Simulation summary

formula; space group; system; theory; e²qQ/h (⁹¹Zr) [MHz]; spin density integrated over the atom's Voronoi cell [electrons]
monoclinic zirconia; P2_1/c; nitrogen-calcium pair (N_O–Ca_Zr), charge +2, spin 1/2, on the O site with 3 Zr at a mean 2.09 Å, about C1 symmetry, nucleus: Zr with 7 O at 2.03 to 2.27 Å and 1 N at 2.58 Å, 2.58 Å from the atom with the most spin; PBEsol on HSE06 geometries; 36.3; 0.007